Au1 Zn2 Zr3 (P4mm, no. 99) was studied in DFT-LDA, where its volume equals 18 Å³ per atom.